compound; method; remark; energy of adsorption from the free atom (negative for stable adsorption) [eV]
a single Cu adatom on Cu(111) with Mg in a quarter of its top layer; RPBE; "the same calculation in r2SCAN+rVV10 missed its lab check on metal adatoms; the added element's arrangement is assumed"; -2.569